{"compound": "titanium trialuminide", "space_group": "I4/mmm, #139", "system": "D0_22 structure, 0.2 at.% excess Al", "method": "RPBE + dilute-defect thermodynamics", "remark": "the same calculation in r2SCAN missed its lab check on diffusion in compounds", "effective activation energy at 300 °C of diffusion by the Ti interstitial, formation plus migration (in the basal plane) [eV]": 5.89}